Calculated properties

Crystal, Case, Method, Remark, "Log10 of the net rate per site in s⁻¹, ignoring competing reactions (150 °C)", "Log10 of the net rate per site in s⁻¹, ignoring competing reactions (250 °C)", "Log10 of the net rate per site in s⁻¹, ignoring competing reactions (350 °C)"
hydroxyl-covered (-111) face of monoclinic-phase HfO2 with 2.3 singly coordinated and 2.3 bridging OH species per nm², "reaction Ru(tmm)(CO)3 → Ru(tmm)(CO)2* + CO (Ru(tmm)(CO)3 = tricarbonyl(trimethylenemethane)ruthenium) at a full inhibitor layer of (dimethylamino)trimethylsilane (bound by SiMe3(NMe2) + H* → SiC3H9* + C2H7N; 3.1 per nm²), less one molecule per cell,, 1.31 nm² periodic slab, gas held at 10 Pa", transition-state theory on ωB97M-V//r2SCAN+rVV10, not checked against measurements; the reference layer relaxed to a lower form; with estimated vibrations, -22.9, -18.7, -15.8